Task: estimate the rev-vdW-DF2 result for HF adsorbed on Si-terminated MnP-type RhSi(011) (axes b < a < c) precovered with 10.1 F per nm² (1.58 nm² cell) (remark: the surface itself rearranges; the layer rearranges into a lower form than its reference; the layer has a lower arrangement that the search missed; may include a further rebuilding of the surface).
Answer: d(F–H) in the adsorbate 0.96 Å